Formula, Case, Theory, Remark, Thermodynamic threshold energy at 0 K [eV]
"gas-phase electron–CFClBrI collision process yielding the CClBrI⁺ fragment ion, a neutral F atom and 2 free electrons", -, B2GP-PLYP-D3(BJ)//ωB97X-D3(BJ), this method's mean absolute error is over its lab check's limit, 11.94
WS + S⁻ channel of DEA to gaseous WS₂, -, ωB97M-V//ωB97X-D3(BJ), not checked against measurements; a ground state's spin is unsure, 2.87
gas-phase dissociative electron attachment e⁻ + W(CO)5(CNMe) → W(CO)4(CNMe)⁻ + CO, CNMe: methyl isocyanide, B2GP-PLYP-D3(BJ)//ωB97X-D3(BJ), not checked against measurements, 0.37
"gas-phase electron–SnBrI collision process yielding the SnI⁺ fragment ion, a neutral Br atom and 2 free electrons", -, PBE0-D3(BJ)//ωB97X-D3(BJ), not checked against measurements, 10.32
the gas-phase dissociative ionization e⁻ + MoO2Cl2 → MoO2Cl⁺ + Cl + 2 e⁻, -, B2GP-PLYP-D3(BJ)//ωB97X-D3(BJ), not checked against measurements, 13.42
gas-phase EI fragmentation pathway Al(SiH₃)₃ + e⁻ → [Al(SiH₃)₂]⁺ + SiH₃ + 2e⁻, -, CCSD(T)//ωB97X-D3(BJ), not checked against measurements, 9.24
the gas-phase dissociative electron attachment e⁻ + HfH(iPr)3 → HfH(iPr)2⁻ + iPr, -, r2SCAN-D4//ωB97X-D3(BJ), not checked against measurements, 2.61
"electron-induced cleavage of a free CF₃CF₂CH₃ molecule into neutral C₂F₅, the CH₃⁺ fragment ion and 2 outgoing electrons", "parent molecule: 1,1,1,2,2-pentafluoropropane", PBE0-D3(BJ)//ωB97X-D3(BJ), -, 14.06
"electron-induced cleavage of a free GaBr₃(C₂H₄) molecule into neutral GaBr₃, the C₂H₄⁺ fragment ion and 2 outgoing electrons", -, PBE0-D3(BJ)//ωB97X-D3(BJ), not checked against measurements, 10.64
YI(OH) + I⁻ channel of DEA to gaseous YI₂(OH), -, PBE0-D3(BJ)//ωB97X-D3(BJ), not checked against measurements, 0.91
"dissociative electron ionisation of an isolated AlH₂(NH₂) molecule giving neutral AlH(NH₂), H⁺ and 2 outgoing electrons", -, B2GP-PLYP-D3(BJ)//ωB97X-D3(BJ), not checked against measurements, 17.15
the gas-phase dissociative ionization e⁻ + GeHCl2 → GeHCl + Cl⁺ + 2 e⁻, -, CCSD(T)//ωB97X-D3(BJ), not checked against measurements, 15.42